Calculated properties

Task: estimate the r2SCAN+rVV10 result for a (101̄1) slab of ScBeSi (scandium beryllium silicide) [P6₃/mmc].
Answer: γ_surf 2.0 J m-2